r2SCAN+U fit to orders run on ZnCo3O4 (Pm), transition: Néel finished: Curie-Weiss temperature by the fit to orders = -255 K
r2SCAN meta-GGA run on LiPO2F2 (P-421m) finished: calculated least direct gap = 6.86 eV
rev-vdW-DF2 run on GeH3Cl (Cmc21) finished: net magnetic moment = 0.00 μB per atom
DFT (PBE) run on BaEr2CoO5 (Immm) finished: formation energy = -2.73 eV per atom
r2SCAN+rVV10 run on EuMg2Sb2 (P-3m1) finished: calculated band gap = 0.12 eV
HSE06 hybrid DFT run on orthorhombic LaInO3 finished: calculated least direct gap = 4.31 eV
r2SCAN+U fit to orders run on LiFe2AsO6 (Pmn21), transition: Néel finished: Curie-Weiss temperature by the fit to orders = -487 K, magnon bandwidth by the fit to orders = 50 meV, magnon speed by the fit to orders = 19.4 km/s
r2SCAN meta-GGA run on V2MnRu4Sn (P4/mmm) finished: largest atomic moment = 3.96 μB, magnetisation = 0.00 T, size of the spin polarisation at Fermi level = 0.0 %, lead of parallel spins over the best other order = -36 meV per magnetic atom